| formula | symmetry | case | method | remark | result | experiment |
|---|---|---|---|---|---|---|
| tetragonal CoNiCu3Al5 | #99 | (110) slab, 6.2 Å film | HSE06 | doubtful | density of states within about 0.2 eV of the Fermi energy 0.198 states/eV per atom; spin polarization ratio near the Fermi energy -13.03 % | - |
| Sc2Pd2Sn | P4/mbm | (100) surface, 11.2 Å film | rev-vdW-DF2 | - | density of states within about 0.2 eV of the Fermi energy 0.581 states/eV per atom | - |
| In3Ga2AsSb4 | Imm2 | (100) surface, 4.4 Å film | BEEF-vdW | - | IP 5.0 eV | - |
| B20 RuGe | #198 | osmium substitutional on ruthenium, 1 in 16 | r2SCAN | - | substitution energy E_sub 0.7 eV | - |
| IrBiO4 | - | (001) slab, about 7 Å thick (on the ordered crystal's own axes) | HSE06 | - | calculated band gap Eg 0.0 eV | - |
| monoclinic Pb6Sn6S8Te3Se | #8 | - | PET-OMAD-S (machine-learned potential) | - | S-wave velocity of the polycrystalline material 1.870 km s⁻¹; elastic-constant Debye temperature TD 207.9 K | - |
| monoclinic YSc4GaN6 | #10 | neutral nitrogen vacancy (site 4 of 4), 24-atom cell, from the pure elements | PBEsol | - | E_form 3.9 eV | - |
| rhombohedral FrLuS2 | #166 | - | LDA | doubtful: it includes the strain energy of another functional's geometry | ΔEf -1.9 eV per atom | - |
| hexagonal CaPtP | #194 | (11-20) slab, 8.0 Å film | mBEEF | - | density of states within about 0.2 eV of the Fermi energy 0.644 states/eV per atom | - |
| Co13Au2Ni12 | Cm | close pair | optPBE-vdW | doubtful: it includes the strain energy of another functional's geometry | energy of the pair relative to the two isolated defects -0.024 eV | - |
| orthorhombic Ga2AlPAs2 | #44 | - | PBEsol | - | polycrystalline longitudinal sound velocity 5.541 km s⁻¹; S-wave velocity of the polycrystalline material 3.182 km s⁻¹; elastic-constant Debye temperature TD 376.2 K | - |
| rhombohedral SrMg2Rh | #160 | - | PET-MAD-S 1.6 (machine-learned potential) | - | ΔEf -0.2 eV per atom | - |
| tetragonal TaPt6Al | #123 | neutral aluminum on the platinum site (next to 8 Pt and 4 Ta), 32-atom cell, from the pure elements | AM05 | doubtful: it includes the strain energy of another functional's geometry | E_form 0.5 eV | - |
| tetragonal Zr2CoPt3Si4 | #115 | neutral silicon vacancy (site 2 of 3), 40-atom cell, from the pure elements | PBEsol | - | E_form 2.1 eV | - |
| monoclinic InAlN2 | #8 | - | r²SCAN+D4 | - | calculated max. energy gap near EF 1.759 eV; calculated E_LUMO − E_HOMO 1.759 eV | Al0.5In0.5N (alloy, wurtzite, P63mc): optical gap 2.56 eV (film, sputtered on sapphire, degenerate n-type 10^20-10^21 cm-3, Burstein-Moss shifted) |
| cubic Mo6PtGa | #200 | neutral gallium on the molybdenum site, 32-atom cell | PBEsol | - | density of states within about 0.4 eV of the Fermi energy 0.699 states/eV per atom | - |